Simulation summary

Ba2Sr2IrS6 (R32) / DFT-LDA (remark: doubtful: it includes the strain energy of another functional's geometry) / energy of mixing from Ba4IrS6 and Sr4IrS6 in the R-3c structure: 14.18 meV/atom